Relaxed structures from a DFT study of interstitial O in amorphous In-Ga oxide (In:Ga = 1:1)

They can include metastable forms and reference structures, such as a clean host or a free molecule. Learned potentials proposed many of the starting structures, and made any amorphous part.

A periodic cell (Ga36In36O109, charge -1, net moment 1 μB), relaxed in r2SCAN:
181
Lattice="13.2056 0 0 0 13.2056 0 0 0 13.2056" pbc="T T T"
Ga 1.703 6.503 0.102
In 10.572 4.615 0.424
O 6.59 8.357 0.531
Ga 12.464 8.755 0.498
In 1.046 3.31 0.553
O 4.907 6.017 0.598
O 9.326 6.427 0.699
O 4.587 3.164 0.788
Ga 2.311 9.48 1.034
In 6.507 12.703 0.994
O 9.746 2.582 1.132
Ga 5.963 4.516 1.164
O 2.637 7.662 1.173
O 11.661 11.163 1.26
O 7.087 2.878 1.365
O 1.446 5.206 1.4
O 1.572 11.874 1.37
O 4.51 0.034 1.552
In 11.524 1.562 1.562
In 4.787 7.979 1.571
O 0.539 9.485 1.6
O 2.194 1.922 1.691
O 9.352 9.261 1.772
Ga 7.524 9.38 1.759
O 3.902 9.981 1.797
O 7.692 11.214 1.804
Ga 4.005 1.796 1.942
Ga 9.997 7.542 1.978
O 11.8 7.888 1.997
In 9.743 11.3 2.297
Ga -0.001 11.59 2.296
O 13.081 2.773 2.399
O 10.6 4.908 2.499
O 10.03 0.221 2.595
In 8.531 1.813 2.612
O 12.78 0.167 2.817
O 6.921 0.586 2.817
O 6.595 5.255 2.814
In 3.493 11.768 2.826
Ga 1.06 1.369 3.083
O 6.451 8.697 3.063
In 2.179 5.973 3.263
Ga 12.916 8.756 3.292
O 4.031 7.243 3.477
In 8.696 5.157 3.64
O 9.204 7.172 3.586
O 4.522 2.061 3.734
In 12.13 4.141 3.68
O 2.235 13.162 3.721
O 12.987 10.567 3.806
O 3.806 4.718 3.977
Ga 5.275 5.844 3.959
O 1.005 7.619 3.987
Ga 5.765 0.764 4.228
O 8.588 3.16 4.205
O 2.65 10.325 4.272
In 11.165 0.102 4.431
O 10.27 11.186 4.408
O 11.346 2.292 4.452
O 4.816 12.382 4.524
O 0.755 4.979 4.576
O 1.403 2.104 4.779
Ga 6.871 8.476 4.806
O 11.654 8.532 4.777
O 11.4 5.496 5.099
In 3.655 8.666 5.059
Ga 4.18 3.352 5.227
O 7.485 11.739 5.249
O 6.146 6.822 5.253
Ga 9.891 7.576 5.287
Ga 2.534 0.723 5.357
Ga 9.788 2.479 5.423
In 12.95 6.837 5.533
O 8.512 8.936 5.514
Ga 11.988 10.489 5.484
O 9.444 0.678 5.584
O 5.522 9.495 5.594
O 8.82 5.745 5.746
Ga 1.73 10.953 5.74
Ga 5.737 11.313 5.727
O 6.613 1.247 5.793
O 5.851 3.93 5.824
Ga 9.039 10.711 5.793
O 12.414 12.395 5.752
In 1.002 3.594 6.189
O 3.748 1.743 6.279
Ga 7.925 0.066 6.434
O 2.964 7.258 6.446
O 0.335 10.066 6.512
O 1.992 12.633 6.548
O 3.023 4.147 6.662
In 6.972 5.666 6.801
O 10.727 7.314 6.906
O 3.05 10.213 6.936
O 10.664 10.334 6.925
In 10.575 5.114 7.008
Ga 6.625 2.713 7.086
O 10.072 3.086 7.083
O 0.252 7.556 7.412
O 8.599 11.741 7.44
O 0.43 1.977 7.452
O 12.855 4.66 7.498
Ga 3.465 5.78 7.505
O 5.548 11.829 7.503
In 13.079 13.2 7.522
In 1.975 8.684 7.862
O 7.777 1.249 8.036
Ga 3.536 2.219 8.097
O 7.494 4.1 8.079
O 5.197 5.843 8.138
O 7.491 7.242 8.165
In 11.575 8.684 8.243
In 3.465 11.851 8.216
O 11.041 0.067 8.261
O 5.299 2.635 8.447
Ga 10.297 11.592 8.457
In 9.756 1.725 8.716
O 10.32 5.718 8.95
In 0.345 6.086 8.943
In 7.052 11.25 8.911
O 3.526 0.557 9.019
O 2.403 5.718 8.989
In 13.049 3.116 9.115
In 5.643 7.746 9.087
O 3.649 8.27 9.112
Ga 8.951 6.983 9.223
O 0.96 12.438 9.154
O 2.33 2.895 9.339
O 11.661 10.575 9.401
O 9.85 8.531 9.464
O 10.984 3.18 9.707
O 1.305 9.643 9.662
In 6.253 1.387 9.815
O 12.537 7.612 9.845
O 6.319 9.578 9.813
In 6.396 4.657 9.885
O 9.008 11.374 9.92
Ga 0.139 11.01 10
O 3.907 11.169 10.145
In 1.831 0.973 10.324
O 0.456 4.639 10.44
O 6.763 12.698 10.422
O 13.08 1.547 10.485
Ga 2.379 4.497 10.546
Ga 10.103 4.735 10.529
O 8.431 5.757 10.598
O 9.614 0.969 10.717
O 7.217 2.929 10.72
In 3.075 9.343 10.796
O 5.98 6.552 10.9
O 4.452 4.369 11.043
In 9.766 9.748 11.14
Ga 8.621 12.765 11.364
O 4.895 1.389 11.522
Ga 12.014 7.234 11.506
In 4.542 12.541 11.537
In 11.347 2.028 11.574
O 11.093 5.729 11.8
O 2.62 6.051 11.797
O 8.153 8.645 11.758
O 13.06 11.498 11.832
In 6.213 9.467 11.925
O 2.284 3.094 12.05
O 9.76 3.55 11.961
Ga 4.466 6.344 11.992
O 2.501 13.086 11.957
O 4.394 8.328 12.098
Ga 4.138 2.922 12.189
O 11.335 8.848 12.269
O 9.778 11.539 12.362
In 7.83 6.688 12.452
O 2.179 10.126 12.524
In 8.024 2.615 12.614
O 5.72 11.342 12.738
Ga 1.484 11.822 12.736
O 0.176 7.374 12.789
Ga 11.502 11.967 12.78
O 7.81 0.486 12.852
O 11.757 0.528 13.005
O 7.204 4.694 12.995
O 12.244 3.24 13.16

A periodic cell (Ga36In36O109, charge -1, net moment 1 μB), relaxed in HSE06:
181
Lattice="13.2056 0 0 0 13.2056 0 0 0 13.2056" pbc="T T T"
Ga 1.733 6.509 0.097
In 10.577 4.62 0.428
O 6.538 8.433 0.542
Ga 12.467 8.695 0.481
In 1.046 3.332 0.564
O 4.912 6.053 0.59
O 9.362 6.448 0.681
O 4.644 3.146 0.779
Ga 2.291 9.522 1.018
In 6.512 12.728 0.985
O 9.726 2.572 1.145
Ga 5.967 4.562 1.147
O 2.656 7.713 1.116
O 11.626 11.202 1.272
O 7.099 2.884 1.417
O 1.484 5.222 1.404
O 1.541 11.853 1.356
O 4.516 0.05 1.561
In 11.52 1.571 1.556
In 4.764 8.015 1.576
O 0.516 9.468 1.57
O 2.201 1.965 1.712
O 9.318 9.273 1.807
Ga 7.494 9.418 1.769
O 3.875 10.014 1.798
O 7.697 11.246 1.798
Ga 4.011 1.813 1.958
Ga 9.973 7.561 1.982
O 11.775 7.892 1.993
In 9.734 11.304 2.322
Ga 13.178 11.598 2.291
O 13.067 2.776 2.398
O 10.589 4.874 2.502
O 10.046 0.225 2.612
In 8.557 1.785 2.65
O 12.786 0.177 2.817
O 6.916 0.612 2.808
O 6.601 5.261 2.811
In 3.506 11.784 2.842
Ga 1.057 1.382 3.082
O 6.448 8.705 3.076
In 2.17 5.941 3.291
Ga 12.904 8.748 3.275
O 4.016 7.255 3.468
O 9.219 7.147 3.594
In 12.116 4.13 3.691
In 8.7 5.147 3.659
O 2.259 13.189 3.713
O 4.522 2.066 3.753
O 12.974 10.554 3.784
Ga 5.276 5.87 3.933
O 3.827 4.728 3.962
O 0.974 7.584 3.956
Ga 5.773 0.771 4.23
O 8.611 3.153 4.208
O 2.67 10.336 4.289
In 11.177 0.107 4.435
O 10.274 11.189 4.406
O 11.354 2.291 4.475
O 4.843 12.377 4.519
O 0.738 4.959 4.575
O 1.359 2.092 4.793
Ga 6.873 8.469 4.812
O 11.656 8.523 4.775
O 11.405 5.492 5.11
In 3.669 8.677 5.051
Ga 4.184 3.376 5.242
O 6.152 6.813 5.244
Ga 9.894 7.578 5.289
O 7.507 11.733 5.252
Ga 2.513 0.739 5.362
Ga 9.797 2.475 5.438
In 12.945 6.839 5.522
O 8.517 8.933 5.506
Ga 12.001 10.479 5.479
O 9.452 0.678 5.574
O 5.526 9.497 5.588
Ga 1.748 10.967 5.749
Ga 5.765 11.311 5.716
O 12.411 12.386 5.747
O 6.613 1.224 5.807
O 8.807 5.727 5.757
Ga 9.054 10.705 5.791
O 5.856 3.906 5.855
In 1.008 3.592 6.2
O 3.703 1.778 6.295
Ga 7.943 0.063 6.437
O 2.956 7.299 6.432
O 0.358 10.055 6.481
O 1.984 12.642 6.54
O 3.001 4.213 6.598
In 6.957 5.657 6.811
O 10.717 7.309 6.907
O 10.671 10.319 6.913
In 10.573 5.113 7.003
O 3.054 10.231 6.951
Ga 6.621 2.691 7.113
O 10.064 3.092 7.092
O 0.256 7.547 7.396
O 8.611 11.736 7.437
In 13.074 0.004 7.5
O 0.415 1.984 7.47
O 12.864 4.654 7.503
Ga 3.46 5.809 7.479
O 5.589 11.801 7.502
In 1.96 8.703 7.845
O 7.813 1.26 8.032
Ga 3.55 2.145 8.132
O 7.438 4.104 8.115
O 5.183 5.879 8.105
O 11.044 0.05 8.244
O 7.478 7.233 8.171
In 3.543 11.811 8.213
In 11.556 8.651 8.256
Ga 10.31 11.571 8.448
O 5.312 2.531 8.463
In 9.786 1.707 8.71
O 10.287 5.689 8.936
In 0.382 6.077 8.919
In 7.091 11.237 8.916
O 3.466 0.492 9.008
O 2.422 5.708 8.977
In 13.043 3.124 9.124
In 5.63 7.749 9.088
O 3.643 8.298 9.088
Ga 8.937 6.959 9.218
O 0.875 12.45 9.159
O 2.358 2.86 9.353
O 11.664 10.536 9.371
O 9.859 8.484 9.502
O 1.304 9.656 9.65
O 10.983 3.172 9.712
O 12.549 7.575 9.825
O 6.338 9.575 9.809
In 6.31 1.384 9.863
In 6.403 4.662 9.919
O 9.039 11.334 9.905
Ga 0.115 10.999 9.993
O 3.927 11.171 10.156
In 1.785 0.928 10.284
O 0.486 4.638 10.414
O 6.838 12.699 10.406
O 13.083 1.585 10.511
Ga 2.403 4.485 10.543
Ga 10.103 4.727 10.528
O 8.435 5.752 10.608
O 9.638 0.958 10.704
O 7.202 2.942 10.773
In 3.067 9.354 10.774
O 5.972 6.546 10.88
O 4.461 4.348 11.028
In 9.749 9.722 11.152
Ga 8.631 12.771 11.358
O 4.877 1.368 11.504
Ga 12.021 7.21 11.483
In 11.347 2.033 11.58
In 4.488 12.545 11.563
O 11.099 5.712 11.79
O 2.643 6.056 11.79
O 8.136 8.642 11.796
O 13.027 11.498 11.827
In 6.205 9.491 11.918
O 2.458 13.086 11.939
O 9.773 3.545 11.972
Ga 4.472 6.381 11.987
O 4.404 8.35 12.036
O 2.301 3.141 12.089
Ga 4.145 2.916 12.185
O 11.347 8.825 12.25
O 9.768 11.532 12.34
In 7.851 6.674 12.45
O 2.178 10.147 12.501
In 8.04 2.642 12.645
O 5.722 11.379 12.719
Ga 1.446 11.822 12.724
O 7.805 0.515 12.843
O 0.172 7.323 12.781
Ga 11.478 11.974 12.785
O 11.728 0.534 13.007
O 7.241 4.716 13.031
O 12.245 3.244 13.174

A periodic cell (Ga36In36O109, charge -2), relaxed in r2SCAN:
181
Lattice="13.2056 0 0 0 13.2056 0 0 0 13.2056" pbc="T T T"
Ga 1.712 6.487 0.085
In 10.582 4.611 0.436
In 1.052 3.285 0.543
O 6.596 8.352 0.522
Ga 12.466 8.731 0.503
O 4.893 6.006 0.617
O 9.333 6.421 0.7
O 4.503 3.222 0.775
Ga 2.3 9.472 1.041
In 6.535 12.738 1.013
Ga 6.043 4.458 1.114
O 9.762 2.625 1.182
O 2.618 7.652 1.175
O 6.991 2.783 1.339
O 11.659 11.174 1.269
O 1.453 5.187 1.378
O 1.57 11.867 1.375
In 4.784 7.971 1.536
O 4.53 0.055 1.569
In 11.494 1.56 1.595
O 0.529 9.483 1.602
O 2.202 1.911 1.697
Ga 7.541 9.368 1.744
O 7.719 11.195 1.729
O 9.37 9.245 1.799
O 3.89 9.975 1.802
Ga 4.034 1.831 1.933
Ga 10.003 7.517 1.994
O 11.807 7.871 2.008
In 9.735 11.312 2.298
Ga 13.2 11.592 2.305
O 13.076 2.769 2.399
O 10.622 4.956 2.511
O 10.009 0.233 2.603
In 8.413 1.836 2.556
O 12.775 0.165 2.83
O 6.638 5.255 2.776
In 3.501 11.777 2.82
O 6.992 0.414 2.932
Ga 1.058 1.366 3.08
O 6.449 8.722 3.052
In 2.202 5.959 3.229
Ga 12.914 8.749 3.298
O 4.04 7.24 3.454
In 8.69 5.145 3.64
O 9.202 7.163 3.602
O 4.531 2.041 3.744
In 12.125 4.143 3.686
O 2.22 13.144 3.724
O 12.975 10.558 3.808
O 3.84 4.712 3.941
Ga 5.303 5.845 3.898
O 1.027 7.617 3.962
Ga 5.773 0.733 4.239
O 8.582 3.144 4.189
O 2.64 10.329 4.265
In 11.143 0.104 4.435
O 10.26 11.182 4.416
O 11.355 2.301 4.481
O 0.767 4.975 4.554
O 4.776 12.377 4.57
O 1.417 2.102 4.771
Ga 6.87 8.477 4.791
O 11.673 8.514 4.805
In 3.64 8.66 5.021
O 11.42 5.525 5.114
Ga 4.196 3.361 5.22
O 6.172 6.806 5.207
Ga 2.556 0.723 5.344
Ga 9.896 7.569 5.293
O 7.462 11.714 5.285
Ga 9.769 2.474 5.415
In 13.008 6.821 5.518
O 8.509 8.934 5.508
Ga 11.992 10.494 5.491
O 9.447 0.673 5.616
O 5.505 9.475 5.594
O 8.818 5.703 5.747
Ga 1.745 10.976 5.739
O 12.411 12.396 5.745
O 6.596 1.232 5.82
O 5.867 3.912 5.831
Ga 9.033 10.704 5.802
Ga 5.71 11.296 5.756
In 1.012 3.587 6.18
O 3.736 1.759 6.288
Ga 7.917 0.058 6.442
O 2.894 7.287 6.411
O 0.353 10.081 6.514
O 1.988 12.654 6.55
O 3.016 4.189 6.599
In 6.959 5.662 6.797
O 3.055 10.239 6.939
O 10.671 10.333 6.93
In 10.575 5.112 7.005
O 10.633 7.326 6.952
Ga 6.625 2.71 7.11
O 10.05 3.089 7.08
O 0.404 1.986 7.442
O 0.218 7.57 7.406
O 12.866 4.665 7.484
Ga 3.444 5.81 7.456
O 8.607 11.738 7.452
O 5.536 11.815 7.532
In 13.091 13.201 7.514
In 1.951 8.714 7.849
O 7.787 1.248 8.047
O 5.171 5.913 8.04
Ga 3.547 2.178 8.111
O 7.463 4.116 8.116
O 7.501 7.249 8.143
In 11.57 8.685 8.241
O 11.056 0.064 8.25
In 3.451 11.841 8.253
O 5.301 2.594 8.454
Ga 10.301 11.597 8.467
In 9.768 1.719 8.713
In 0.34 6.091 8.933
In 7.058 11.248 8.924
O 2.399 5.727 8.956
O 10.359 5.708 8.957
In 5.63 7.752 9.048
O 3.511 0.544 9.054
In 13.042 3.118 9.112
O 3.63 8.292 9.094
Ga 8.979 6.982 9.173
O 0.964 12.453 9.162
O 2.33 2.903 9.307
O 11.664 10.579 9.406
O 9.866 8.525 9.485
O 10.982 3.18 9.713
O 1.306 9.664 9.662
In 6.276 1.386 9.832
O 12.555 7.624 9.848
O 6.314 9.572 9.81
O 9.011 11.371 9.928
In 6.493 4.675 9.993
Ga 0.138 11.029 10.003
O 3.909 11.161 10.178
In 1.833 1.009 10.368
O 0.471 4.643 10.425
O 6.767 12.692 10.436
O 13.075 1.557 10.491
Ga 2.397 4.504 10.512
Ga 10.099 4.734 10.538
O 8.445 5.785 10.572
O 9.671 0.927 10.696
O 7.284 2.897 10.719
O 5.943 6.582 10.844
In 3.073 9.327 10.803
O 4.453 4.363 11.03
In 9.773 9.752 11.15
Ga 8.635 12.777 11.382
O 4.9 1.397 11.524
Ga 12.014 7.23 11.499
In 11.336 2.032 11.588
In 4.552 12.548 11.553
O 11.095 5.728 11.802
O 2.633 6.046 11.781
O 8.154 8.669 11.773
O 13.062 11.513 11.836
In 6.207 9.48 11.925
O 2.267 3.05 12.007
O 9.746 3.548 11.973
Ga 4.491 6.321 12.006
O 2.507 13.082 11.974
O 4.392 8.329 12.122
Ga 4.127 2.927 12.187
O 11.341 8.841 12.276
O 9.797 11.54 12.364
In 7.83 6.706 12.452
O 2.161 10.109 12.528
In 7.97 2.692 12.687
Ga 1.487 11.813 12.741
O 7.109 4.784 12.833
O 0.177 7.357 12.786
O 5.719 11.351 12.761
Ga 11.51 11.983 12.793
O 7.84 0.495 12.855
O 11.768 0.542 13.028
O 12.253 3.256 13.149

A periodic cell (Ga36In36O109, charge -2), relaxed in HSE06:
181
Lattice="13.2056 0 0 0 13.2056 0 0 0 13.2056" pbc="T T T"
Ga 1.747 6.491 0.076
In 10.599 4.604 0.45
O 6.563 8.399 0.518
Ga 12.469 8.672 0.495
In 1.055 3.308 0.554
O 4.898 6.027 0.607
O 9.347 6.425 0.707
O 4.564 3.185 0.768
Ga 2.284 9.506 1.029
In 6.537 12.744 1.009
Ga 6.064 4.483 1.083
O 2.639 7.696 1.122
O 9.792 2.592 1.17
O 7.076 2.867 1.337
O 11.625 11.211 1.289
O 1.496 5.202 1.381
O 1.535 11.848 1.366
In 4.765 7.994 1.525
O 4.53 0.06 1.565
In 11.509 1.542 1.597
O 0.508 9.466 1.578
O 2.207 1.952 1.716
Ga 7.517 9.394 1.743
O 7.721 11.216 1.74
O 9.339 9.246 1.839
O 3.868 10.001 1.803
Ga 4.037 1.837 1.952
Ga 9.979 7.523 2.014
O 11.782 7.873 2.012
In 9.725 11.317 2.326
Ga 13.174 11.599 2.309
O 13.059 2.772 2.401
O 10.6 4.921 2.522
O 10.017 0.238 2.623
In 8.438 1.842 2.554
O 12.782 0.171 2.842
O 6.653 5.274 2.752
In 3.516 11.79 2.835
O 6.974 0.467 2.902
O 6.445 8.724 3.049
Ga 1.056 1.381 3.079
In 2.203 5.924 3.25
Ga 12.912 8.742 3.281
O 4.027 7.252 3.442
O 9.231 7.134 3.639
In 12.101 4.133 3.702
In 8.671 5.132 3.682
O 2.252 13.176 3.712
O 4.533 2.045 3.763
O 12.971 10.543 3.794
O 3.872 4.723 3.924
Ga 5.315 5.874 3.858
O 0.998 7.578 3.92
O 8.602 3.123 4.18
Ga 5.786 0.745 4.25
O 2.662 10.344 4.28
In 11.141 0.118 4.444
O 10.27 11.192 4.412
O 11.358 2.308 4.521
O 0.752 4.954 4.545
O 4.814 12.368 4.556
O 1.361 2.09 4.783
Ga 6.883 8.466 4.781
O 11.689 8.517 4.814
In 3.653 8.671 5.008
O 11.433 5.539 5.131
Ga 4.201 3.386 5.235
O 6.214 6.788 5.168
Ga 2.525 0.744 5.349
Ga 9.954 7.65 5.271
O 7.487 11.725 5.28
Ga 9.764 2.475 5.438
In 13.04 6.802 5.506
O 8.521 8.957 5.476
Ga 12.017 10.5 5.493
O 9.456 0.674 5.624
O 5.514 9.472 5.574
Ga 1.775 11.001 5.748
Ga 5.747 11.289 5.737
O 12.401 12.397 5.741
O 6.592 1.211 5.844
O 8.772 5.585 5.773
Ga 9.049 10.718 5.794
O 5.868 3.876 5.88
In 1.006 3.581 6.189
O 3.68 1.8 6.3
O 2.806 7.346 6.366
Ga 7.931 0.065 6.455
O 2.977 4.26 6.516
O 0.389 10.082 6.491
O 1.965 12.671 6.538
In 6.929 5.646 6.817
O 10.685 10.322 6.914
In 10.537 5.12 6.986
O 10.556 7.329 6.956
O 3.068 10.265 6.953
O 10.037 3.091 7.101
Ga 6.613 2.692 7.167
Ga 3.394 5.86 7.392
O 0.186 7.572 7.391
O 8.62 11.734 7.446
In 13.083 0.009 7.493
O 0.399 1.993 7.467
O 12.877 4.664 7.486
O 5.594 11.777 7.528
In 1.908 8.756 7.827
O 5.115 6.058 7.875
O 7.821 1.263 8.053
Ga 3.546 2.094 8.143
O 11.056 0.05 8.242
O 7.348 4.135 8.213
O 7.486 7.236 8.153
In 11.538 8.643 8.248
In 3.565 11.781 8.264
O 5.299 2.439 8.471
Ga 10.318 11.579 8.454
In 9.795 1.705 8.723
O 2.416 5.711 8.932
O 10.319 5.679 8.941
In 0.377 6.086 8.908
In 7.11 11.223 8.933
O 3.429 0.461 9.032
In 5.597 7.753 9.023
In 13.03 3.133 9.119
O 3.599 8.332 9.063
Ga 8.961 6.964 9.163
O 0.854 12.469 9.175
O 2.361 2.861 9.333
O 11.657 10.533 9.38
O 9.873 8.479 9.521
O 10.982 3.177 9.729
O 1.296 9.681 9.655
O 12.562 7.587 9.83
O 6.319 9.563 9.792
In 6.313 1.358 9.885
O 9.052 11.332 9.909
Ga 0.102 11.016 10.001
In 6.573 4.669 10.157
O 3.933 11.155 10.21
In 1.774 0.946 10.317
O 0.496 4.646 10.397
O 6.855 12.678 10.428
O 13.075 1.603 10.516
Ga 2.415 4.487 10.51
Ga 10.12 4.741 10.548
O 8.472 5.809 10.612
O 9.699 0.919 10.706
O 7.301 2.85 10.784
O 5.921 6.586 10.8
In 3.056 9.327 10.787
O 4.48 4.341 11.039
In 9.776 9.733 11.153
Ga 8.648 12.776 11.38
O 4.869 1.362 11.51
Ga 12.031 7.211 11.483
In 11.343 2.042 11.605
In 4.477 12.542 11.615
O 11.115 5.717 11.81
O 2.654 6.05 11.765
O 8.142 8.698 11.805
O 13.024 11.495 11.837
In 6.19 9.497 11.902
O 2.282 3.109 12.046
O 9.76 3.56 11.988
Ga 4.501 6.336 11.994
O 2.445 13.082 11.962
O 4.397 8.343 12.071
Ga 4.128 2.914 12.189
O 11.353 8.815 12.266
O 9.793 11.53 12.345
In 7.861 6.741 12.474
O 2.163 10.131 12.512
In 8.022 2.672 12.716
Ga 1.438 11.808 12.736
O 7.085 4.828 12.769
O 0.184 7.318 12.781
O 5.716 11.371 12.75
Ga 11.488 11.988 12.804
O 7.847 0.491 12.866
O 11.77 0.542 13.03
O 12.268 3.269 13.154
